Computed values

* Cu (110), 3.9 Å thick film: PET-OMat-S (machine-learned potential) E_surf 1.73 J/m2; vs measured: Cu (Fm-3m): mean surface energy = 1.78 J/m²